Calculated properties

Task: estimate the transition-state theory on r2SCAN+rVV10 result for the reaction Nb-O + NH3 → Nb-NH2 + H-O of one molecule with one Nb-O bond in amorphous Nb2O5 (at one 1.86 Å bond picked for a low product, with the attacked Nb bonded to 5 O, and the leaving O to 2 Nb at an angle of 110° to the bond) (remark: not checked against measurements; a learned potential made the glass; other bonds change too; the search is unsure in glasses with a metal; the attacked bond doesn't fully break; counted from a lower form of the glass; no tunnelling or back reaction).
Answer: log10 of the rate per bond in s⁻¹ (in equilibrium with the gas at 1 bar, 400 °C) 3.3 and log10 of the rate per bond in s⁻¹ (in equilibrium with the gas at 1 bar, 900 °C) 3.9

Q: What does transition-state theory on r2SCAN+rVV10 give for the reaction Si-O + H2 → Si-H + H-O of one molecule with one Si-O bond in amorphous MgSiO3 (at one 1.56 Å bond picked for a low transition state, with the attacked Si bonded to 4 O, and the leaving O to 1 Si and 1 Mg at an angle of 144° to the bond) (remark: not checked against measurements; a learned potential made the glass; may be several orders of magnitude too high; the search is unsure in glasses with a metal; the attacked bond doesn't fully break; no tunnelling or back reaction)?
A: The log10 of the rate per bond in s⁻¹ (in equilibrium with the gas at 1 bar, 25 °C) is -21.9.